r2SCAN+rVV10 run on a 6-atom Ir cluster on monolayer MoTe2 (remark: this method missed its lab check; reactions weren't searched for, so a lower one may exist) finished: energy of a form that breaks surface bonds, relative to the lowest intact form = -1.95 eV
ωB97X-D3(BJ) run on gaseous Zn(NEt2), name: (diethylamido)zinc finished: Zn-N distance = 1.864 Å
ωB97M-V//ωB97X-D3(BJ) run on reaction RuOF4(g) → RuOF3(g) + F(g) (remark: not checked against measurements) finished: bond dissociation energy at 0 K = 2.76 eV
a collision-limit estimate on r2SCAN-D4//PBE0-D3(BJ) run on gas-phase reaction Mg(acac)2(thf) → Mg(acac)2 + THF, acac: acetylacetonato, thf: tetrahydrofuran (remark: not checked against measurements) finished: log10 of an upper bound on the high-pressure rate constant in s⁻¹ (200 °C) = 12.4
r²SCAN run on a-InGaZnO4, In atom (bonded to 6 O; 2.70 Å from the defect) at interstitial H (charge -1; as a hydroxyl; nearest metals Zn at 2.6 Å, Zn at 2.7 Å, In at 2.7 Å, In at 2.9 Å and Zn at 3.4 Å) (remark: such values missed their lab check, which had only other elements; a learned potential made the glass; it may ionize in a larger cell; metals trap two of the electrons, and in HSE06 such forms are almost never as stable as charge +1) finished: quadrupole coupling C_Q of ¹¹⁵In = -264 MHz, field-gradient asymmetry η = 0.54
rev-vdW-DF2 run on PhSH adsorbed on Ru(0001), with a quarter layer of O in hcp hollows (2×2), coverage 0.99 per nm², reacted: split into C6H5S (on O and Ru) and H (on Ru), 1 S-H bond opened (remark: not checked against measurements; other products may be lower) finished: reactive adsorption energy from the gas (negative if exothermic) = -2.44 eV
HSE06 on r2SCAN geometries run on amorphous In-Ga-Zn oxide (In:Ga:Zn = 1:3:6), O atom (bonded to 1 In and 3 Zn; 3.62 Å from the defect) at an O vacancy (charge 0; the missing O was bonded to 1 Ga and 3 Zn; nearest metals Zn at 1.5 Å, Zn at 1.6 Å, Zn at 1.9 Å, Ga at 2.6 Å and Zn at 3.1 Å) (remark: such values missed their lab check; a learned potential made the glass; includes a lasting rearrangement of the glass) finished: quadrupole coupling C_Q of ¹⁷O = -2.10 MHz
transition-state theory on r2SCAN+rVV10 run on W(110) (clean surface), reaction HfCpCl3 → Hf(C5H5)Cl2* + Cl* (HfCpCl3 = trichloro(cyclopentadienyl)hafnium) at a full inhibitor layer of acetylacetone (enol) (bound by Hacac → C5H7O2* + ½ H2; 2.7 per nm²), 1.48 nm² surface unit cell, gas-phase pressure of 10 Pa (remark: not checked against measurements; from a constrained structure, not a true saddle; with estimated vibrations) finished: log10 of the prefactor of the reaction from the adsorbed state in s⁻¹ (250 °C) = 12.2, log10 of the rate constant of the reaction from the adsorbed state in s⁻¹ (250 °C) = -4.2